Calculated properties

Compound & Symmetry & Theory & Bulk modulus K [GPa] \\
\hline
NaLaFeH$_6$ & F-43m, cubic & DFT-r2SCAN & 65 \\